First-principles data

formula	space group	system	functional	remark	metastable (+/0) level relative to the valence band maximum [eV]
polar orthorhombic hafnium oxide	Pca2₁, #29	hydrogen interstitial defect next to a magnesium-for-hafnium substitution (Hᵢ–Mg_{Hf})	DFT (r2SCAN)	the host may rearrange around Mg_Hf–H_i(+1)	0.16